DFT results

1. clean (110) surface of copper, surface Cu atom (bonded to 7 Cu; level with the surface's top heavy atom; one of 12 alike): RPBE ΔSCF on r2SCAN+rVV10 geometries E_B(Cu 2p3/2) (E_F = 0, calibrated to one experimental line) 932.39 eV, Cu 2p3/2 core-level shift with respect to the substrate line -0.43 eV